Relaxed structures from a DFT study of interstitial H at the Lomer edge dislocation in C (Fd-3m)

They can include metastable forms and reference structures, such as a clean host or a free molecule. Learned potentials proposed many of the starting structures, and made any amorphous part.

The defect in the dipole's cell (C560H, net moment 1 μB), relaxed in r2SCAN:
561
Lattice="12.608 -12.6352 -1.2587 12.6073 12.6352 1.2585 0 0 10.0687" pbc="T T T"
C 12.609 -11.274 -0.001
C 13.982 -10.379 -0.001
C 11.469 -10.339 -0.001
C 12.908 -7.666 -0.001
C 15.448 -7.682 0
C 7.974 -7.573 -0.001
C 10.433 -7.636 -0.001
C 11.684 -6.76 -0.001
C 14.19 -6.767 0
C 16.757 -6.773 0
C 6.722 -6.738 -0.001
C 9.221 -6.745 -0.001
C 5.482 -4.232 -0.001
C 7.961 -4.233 -0.001
C 10.394 -4.134 -0.001
C 12.859 -4.069 -0.001
C 15.41 -4.023 0.001
C 18.042 -3.951 0.014
C 20.684 -4 -0.017
C 6.722 -3.434 -0.001
C 4.313 -3.305 -0.001
C 9.131 -3.305 -0.001
C 11.55 -3.19 -0.001
C 14.049 -3.141 -0.001
C 16.638 -3.062 0.004
C 22.052 -3.1 -0.006
C 19.428 -3.025 -0.004
C 5.922 -0.848 -0.001
C 7.519 -0.848 -0.001
C 0.988 -0.472 -0.001
C 3.498 -0.545 -0.001
C 9.94 -0.544 -0.001
C 12.444 -0.466 -0.002
C 14.957 -0.404 -0.007
C 23.674 -0.427 -0.001
C 21.076 -0.327 0.001
C 17.49 -0.247 -0.01
C 12.47 -12.162 1.258
C 14.066 -9.483 1.258
C 11.558 -9.446 1.258
C 12.867 -8.563 1.258
C 15.415 -8.596 1.258
C 10.397 -8.508 1.257
C 6.722 -5.902 1.258
C 9.221 -5.897 1.258
C 11.684 -5.877 1.258
C 14.19 -5.858 1.258
C 16.758 -5.842 1.258
C 19.342 -5.846 1.258
C 5.47 -5.068 1.258
C 7.974 -5.069 1.258
C 10.432 -5.004 1.258
C 12.904 -4.966 1.258
C 15.446 -4.937 1.258
C 18.047 -4.892 1.258
C 6.721 -2.626 1.258
C 4.379 -2.438 1.258
C 9.062 -2.439 1.258
C 11.451 -2.296 1.258
C 13.935 -2.244 1.258
C 19.658 -2.172 1.258
C 22.161 -2.192 1.258
C 16.487 -2.146 1.258
C 5.636 -1.675 1.258
C 7.804 -1.675 1.258
C 3.319 -1.433 1.258
C 10.119 -1.433 1.258
C 12.579 -1.355 1.258
H 18.811 -1.448 1.26
C 15.069 -1.294 1.258
C 23.551 -1.319 1.258
C 20.981 -1.24 1.258
C 17.413 -1.004 1.258
C 5.169 1.191 1.258
C 8.271 1.191 1.258
C 2.536 1.312 1.258
C 10.901 1.314 1.258
C 13.429 1.371 1.258
C 22.738 1.428 1.258
C 15.889 1.461 1.258
C 18.227 1.684 1.258
C 20.404 1.659 1.258
C 6.721 2.077 1.258
C 3.977 2.188 1.258
C 9.464 2.186 1.258
C 12.063 2.259 1.258
C 14.565 2.313 1.258
C 16.968 2.449 1.258
C 21.67 2.427 1.258
C 19.324 2.62 1.258
C 5.43 4.911 1.258
C 8.02 4.906 1.258
C 10.609 4.946 1.257
C 13.142 4.971 1.258
C 15.614 5.006 1.258
C 18.075 5.066 1.258
C 9.308 5.849 1.257
C 6.728 5.851 1.258
C 11.866 5.864 1.257
C 14.366 5.878 1.258
C 16.829 5.894 1.258
C 15.658 8.502 1.258
C 10.664 8.595 1.254
C 13.197 8.563 1.257
C 14.502 9.445 1.257
C 12.006 9.484 1.257
C 12.609 -11.274 2.517
C 13.982 -10.378 2.516
C 11.469 -10.339 2.516
C 12.908 -7.666 2.516
C 15.448 -7.682 2.516
C 7.974 -7.573 2.516
C 10.433 -7.636 2.516
C 11.684 -6.76 2.516
C 14.19 -6.767 2.516
C 16.757 -6.773 2.516
C 6.722 -6.738 2.517
C 9.221 -6.745 2.516
C 5.483 -4.232 2.517
C 7.961 -4.233 2.517
C 10.394 -4.134 2.517
C 12.859 -4.069 2.517
C 15.41 -4.023 2.515
C 18.042 -3.951 2.502
C 20.685 -4 2.532
C 6.722 -3.434 2.517
C 4.313 -3.305 2.517
C 9.131 -3.305 2.517
C 11.55 -3.19 2.517
C 14.049 -3.141 2.517
C 16.638 -3.062 2.512
C 22.052 -3.1 2.521
C 19.428 -3.026 2.52
C 5.922 -0.848 2.517
C 7.519 -0.848 2.517
C 0.988 -0.472 2.517
C 3.498 -0.545 2.517
C 9.94 -0.544 2.517
C 12.444 -0.466 2.518
C 14.957 -0.404 2.522
C 23.674 -0.427 2.517
C 21.076 -0.327 2.515
C 17.49 -0.247 2.525
C 5.001 0.313 2.517
C 8.439 0.313 2.517
C 2.396 0.427 2.517
C 11.041 0.429 2.517
C 13.565 0.484 2.519
C 22.563 0.539 2.517
C 16.048 0.588 2.537
C 20.119 0.822 2.509
C 18.493 0.853 2.51
C 6.722 3.002 2.517
C 4.043 3.094 2.517
C 9.4 3.091 2.517
C 11.981 3.153 2.517
C 14.482 3.202 2.518
C 16.909 3.311 2.518
C 21.738 3.296 2.515
C 19.327 3.429 2.516
C 5.411 3.976 2.517
C 8.035 3.973 2.517
C 10.639 4.034 2.517
C 13.18 4.077 2.517
C 15.647 4.138 2.517
C 18.086 4.23 2.517
C 20.568 4.226 2.516
C 16.83 6.741 2.517
C 9.313 6.774 2.517
C 11.87 6.77 2.517
C 14.369 6.76 2.517
C 15.62 7.632 2.517
C 8.042 7.716 2.517
C 10.622 7.684 2.517
C 13.152 7.667 2.517
C 14.594 10.338 2.516
C 12.1 10.38 2.517
C 13.459 11.274 2.516
C 12.469 -12.161 3.775
C 14.066 -9.483 3.775
C 11.559 -9.446 3.775
C 12.867 -8.563 3.775
C 15.415 -8.596 3.775
C 10.397 -8.507 3.774
C 6.722 -5.903 3.775
C 9.221 -5.897 3.775
C 11.684 -5.877 3.775
C 14.19 -5.859 3.774
C 16.758 -5.841 3.772
C 19.339 -5.844 3.774
C 5.47 -5.068 3.775
C 7.974 -5.069 3.775
C 10.433 -5.005 3.775
C 12.905 -4.966 3.775
C 15.446 -4.937 3.773
C 18.045 -4.889 3.769
C 6.721 -2.625 3.775
C 4.378 -2.438 3.775
C 9.064 -2.439 3.775
C 11.459 -2.296 3.776
C 13.964 -2.248 3.776
C 16.567 -2.173 3.773
C 22.1 -2.19 3.777
C 19.379 -2.079 3.761
C 5.636 -1.675 3.775
C 7.805 -1.675 3.775
C 3.317 -1.433 3.776
C 10.123 -1.433 3.776
C 12.591 -1.356 3.776
C 15.116 -1.297 3.776
C 23.532 -1.311 3.777
C 17.727 -1.164 3.761
C 20.902 -1.198 3.776
C 5.169 1.191 3.775
C 8.272 1.191 3.775
C 2.536 1.312 3.775
C 10.902 1.313 3.776
C 13.43 1.371 3.778
C 22.739 1.429 3.774
C 15.89 1.459 3.784
C 18.232 1.677 3.773
C 20.407 1.66 3.77
C 6.721 2.077 3.775
C 3.977 2.188 3.775
C 9.465 2.186 3.776
C 12.064 2.259 3.776
C 14.566 2.313 3.781
C 16.972 2.445 3.777
C 21.671 2.428 3.772
C 19.325 2.617 3.772
C 5.43 4.911 3.775
C 8.02 4.906 3.776
C 10.609 4.946 3.776
C 13.142 4.971 3.776
C 15.615 5.006 3.776
C 18.076 5.065 3.775
C 9.308 5.849 3.777
C 6.728 5.851 3.775
C 11.866 5.864 3.776
C 14.366 5.878 3.776
C 16.829 5.894 3.775
C 15.658 8.502 3.775
C 10.664 8.595 3.779
C 13.197 8.563 3.776
C 14.502 9.445 3.776
C 12.006 9.484 3.777
C 12.609 -11.273 5.034
C 13.982 -10.378 5.034
C 11.469 -10.338 5.034
C 12.908 -7.666 5.034
C 15.448 -7.682 5.033
C 7.974 -7.574 5.034
C 10.433 -7.636 5.034
C 11.684 -6.761 5.034
C 14.191 -6.767 5.033
C 16.757 -6.772 5.033
C 6.722 -6.738 5.034
C 9.221 -6.745 5.034
C 5.482 -4.232 5.034
C 7.962 -4.233 5.034
C 10.396 -4.134 5.034
C 12.862 -4.069 5.034
C 15.411 -4.027 5.033
C 18.024 -3.959 5.029
C 20.657 -3.975 5.035
C 6.722 -3.434 5.034
C 4.312 -3.304 5.034
C 9.132 -3.305 5.034
C 11.553 -3.19 5.034
C 14.057 -3.144 5.034
C 16.646 -3.079 5.032
C 22.025 -3.092 5.035
C 19.343 -2.992 5.03
C 5.922 -0.847 5.034
C 7.52 -0.848 5.034
C 0.985 -0.472 5.034
C 3.497 -0.545 5.034
C 9.943 -0.545 5.034
C 12.452 -0.469 5.034
C 14.983 -0.416 5.035
C 23.667 -0.426 5.034
C 17.59 -0.305 5.031
C 21.059 -0.316 5.034
C 5.001 0.313 5.034
C 8.44 0.313 5.034
C 2.395 0.428 5.034
C 11.044 0.428 5.034
C 13.574 0.481 5.035
C 22.56 0.543 5.034
C 16.081 0.56 5.036
C 18.519 0.847 5.031
C 20.124 0.838 5.032
C 6.722 3.002 5.034
C 4.043 3.094 5.034
C 9.4 3.091 5.034
C 11.982 3.153 5.035
C 14.483 3.201 5.036
C 16.912 3.308 5.035
C 21.739 3.297 5.032
C 19.327 3.427 5.032
C 5.411 3.977 5.034
C 8.035 3.973 5.034
C 10.639 4.034 5.035
C 13.18 4.077 5.035
C 15.648 4.137 5.035
C 18.087 4.229 5.033
C 20.568 4.225 5.033
C 16.831 6.741 5.034
C 9.312 6.774 5.039
C 11.869 6.77 5.036
C 14.369 6.76 5.034
C 15.62 7.632 5.034
C 8.042 7.716 5.04
C 10.62 7.684 5.037
C 13.151 7.667 5.035
C 14.59 10.338 5.034
C 12.085 10.381 5.035
C 13.454 11.276 5.034
C 12.469 -12.161 6.292
C 14.067 -9.483 6.292
C 11.559 -9.446 6.292
C 12.867 -8.563 6.292
C 15.415 -8.596 6.292
C 10.397 -8.507 6.293
C 6.722 -5.903 6.292
C 9.221 -5.897 6.292
C 11.684 -5.877 6.292
C 14.19 -5.859 6.292
C 16.756 -5.843 6.292
C 19.335 -5.842 6.292
C 5.47 -5.068 6.292
C 7.975 -5.069 6.292
C 10.433 -5.005 6.292
C 12.905 -4.966 6.292
C 15.445 -4.939 6.292
C 18.04 -4.894 6.292
C 6.721 -2.625 6.292
C 4.378 -2.438 6.292
C 9.065 -2.439 6.292
C 11.462 -2.297 6.292
C 13.971 -2.25 6.292
C 16.577 -2.178 6.292
C 22.088 -2.187 6.292
C 19.344 -2.071 6.292
C 5.636 -1.675 6.292
C 7.806 -1.675 6.292
C 3.317 -1.433 6.292
C 10.125 -1.433 6.292
C 12.596 -1.357 6.292
C 15.128 -1.301 6.292
C 23.527 -1.31 6.292
C 17.762 -1.181 6.292
C 20.892 -1.192 6.292
C 5.169 1.192 6.292
C 8.272 1.191 6.292
C 2.535 1.313 6.292
C 10.904 1.313 6.292
C 13.435 1.368 6.292
C 15.908 1.443 6.292
C 22.739 1.431 6.292
C 18.237 1.674 6.292
C 20.411 1.667 6.292
C 6.721 2.077 6.292
C 3.977 2.189 6.292
C 9.465 2.186 6.292
C 12.065 2.258 6.292
C 14.572 2.307 6.292
C 16.977 2.441 6.292
C 21.673 2.431 6.292
C 19.326 2.619 6.292
C 5.429 4.911 6.292
C 8.019 4.907 6.293
C 10.608 4.946 6.294
C 13.142 4.972 6.293
C 15.615 5.006 6.292
C 18.077 5.065 6.292
C 9.307 5.85 6.294
C 6.725 5.852 6.292
C 11.865 5.864 6.293
C 14.366 5.878 6.293
C 16.83 5.894 6.292
C 15.656 8.503 6.292
C 10.651 8.599 6.294
C 13.192 8.564 6.293
C 14.499 9.445 6.293
C 11.997 9.486 6.293
C 20.657 -3.975 7.55
C 22.025 -3.092 7.549
C 14.983 -0.416 7.549
C 13.574 0.481 7.55
C 16.081 0.56 7.548
C 14.483 3.201 7.548
C 16.912 3.308 7.55
C 13.181 4.076 7.549
C 15.648 4.137 7.55
C 12.609 -11.274 7.551
C 13.982 -10.378 7.551
C 11.469 -10.339 7.551
C 12.908 -7.666 7.551
C 15.448 -7.682 7.551
C 7.974 -7.573 7.551
C 10.433 -7.636 7.551
C 11.684 -6.761 7.551
C 14.191 -6.767 7.551
C 16.757 -6.772 7.552
C 6.722 -6.738 7.551
C 9.221 -6.745 7.551
C 5.482 -4.232 7.551
C 7.962 -4.233 7.551
C 10.396 -4.134 7.551
C 12.862 -4.069 7.551
C 15.411 -4.027 7.551
C 18.024 -3.959 7.555
C 6.722 -3.434 7.551
C 4.312 -3.304 7.551
C 9.132 -3.305 7.551
C 11.553 -3.19 7.551
C 14.057 -3.144 7.551
C 16.646 -3.079 7.553
C 19.343 -2.992 7.555
C 5.922 -0.847 7.551
C 7.52 -0.848 7.551
C 0.985 -0.472 7.551
C 3.497 -0.545 7.551
C 9.943 -0.545 7.55
C 12.452 -0.469 7.55
C 23.667 -0.426 7.55
C 17.59 -0.305 7.553
C 21.059 -0.316 7.551
C 5.001 0.314 7.551
C 8.44 0.313 7.551
C 2.395 0.428 7.551
C 11.044 0.428 7.55
C 22.56 0.543 7.551
C 18.519 0.847 7.553
C 20.124 0.838 7.552
C 6.721 3.002 7.551
C 4.043 3.094 7.551
C 9.4 3.091 7.551
C 11.982 3.153 7.55
C 21.739 3.297 7.552
C 19.327 3.427 7.552
C 5.41 3.977 7.551
C 8.034 3.973 7.551
C 10.64 4.033 7.551
C 18.087 4.229 7.551
C 20.568 4.225 7.551
C 16.83 6.741 7.551
C 9.307 6.78 7.551
C 11.867 6.772 7.551
C 14.368 6.761 7.551
C 15.619 7.633 7.551
C 8.027 7.731 7.551
C 10.615 7.687 7.551
C 13.149 7.668 7.551
C 14.588 10.338 7.551
C 12.081 10.381 7.551
C 13.452 11.276 7.551
C 12.47 -12.162 8.809
C 14.066 -9.483 8.809
C 11.558 -9.446 8.81
C 12.867 -8.563 8.81
C 15.415 -8.596 8.81
C 10.397 -8.508 8.81
C 6.722 -5.902 8.809
C 9.221 -5.897 8.809
C 11.684 -5.877 8.809
C 14.19 -5.859 8.81
C 16.758 -5.841 8.813
C 19.34 -5.844 8.81
C 5.47 -5.068 8.809
C 7.974 -5.069 8.809
C 10.433 -5.004 8.809
C 12.905 -4.966 8.809
C 15.446 -4.937 8.811
C 18.045 -4.889 8.815
C 6.721 -2.625 8.809
C 4.378 -2.438 8.809
C 9.064 -2.439 8.809
C 11.459 -2.296 8.809
C 13.964 -2.248 8.808
C 16.567 -2.173 8.811
C 22.1 -2.19 8.807
C 19.379 -2.078 8.823
C 5.636 -1.675 8.809
C 7.805 -1.675 8.809
C 3.317 -1.433 8.809
C 10.123 -1.433 8.809
C 12.591 -1.356 8.808
C 15.116 -1.297 8.808
C 23.532 -1.311 8.808
C 17.727 -1.164 8.823
C 20.902 -1.198 8.809
C 5.169 1.192 8.809
C 8.272 1.191 8.809
C 2.536 1.312 8.809
C 10.902 1.313 8.809
C 13.43 1.371 8.807
C 22.739 1.429 8.81
C 15.89 1.459 8.8
C 18.232 1.677 8.811
C 20.408 1.66 8.814
C 6.721 2.077 8.809
C 3.977 2.188 8.809
C 9.465 2.186 8.809
C 12.064 2.258 8.808
C 14.566 2.313 8.803
C 16.972 2.445 8.807
C 21.671 2.428 8.812
C 19.325 2.617 8.812
C 5.429 4.911 8.81
C 8.019 4.907 8.809
C 10.608 4.945 8.808
C 13.142 4.971 8.808
C 15.614 5.006 8.808
C 18.076 5.065 8.809
C 9.307 5.85 8.807
C 6.725 5.852 8.809
C 11.865 5.864 8.808
C 14.366 5.878 8.809
C 16.829 5.894 8.809
C 15.656 8.503 8.809
C 10.651 8.599 8.808
C 13.192 8.564 8.809
C 14.499 9.445 8.809
C 11.997 9.486 8.809
C 16.048 0.588 10.048
C 5.001 0.313 10.068
C 8.439 0.313 10.068
C 2.396 0.427 10.068
C 11.041 0.429 10.067
C 13.565 0.484 10.065
C 22.563 0.539 10.068
C 20.119 0.822 10.075
C 18.494 0.853 10.074
C 6.722 3.002 10.068
C 4.043 3.094 10.068
C 9.4 3.091 10.068
C 11.981 3.153 10.067
C 14.482 3.202 10.066
C 16.909 3.311 10.067
C 21.738 3.296 10.069
C 19.327 3.429 10.069
C 5.411 3.977 10.068
C 8.035 3.973 10.068
C 10.639 4.034 10.067
C 13.18 4.076 10.067
C 15.647 4.138 10.067
C 18.086 4.23 10.068
C 20.568 4.226 10.068
C 16.83 6.741 10.068
C 9.312 6.774 10.063
C 11.869 6.77 10.066
C 14.369 6.76 10.067
C 15.62 7.632 10.068
C 8.042 7.716 10.062
C 10.62 7.684 10.065
C 13.151 7.667 10.067
C 14.59 10.338 10.068
C 12.085 10.381 10.067
C 13.454 11.276 10.067
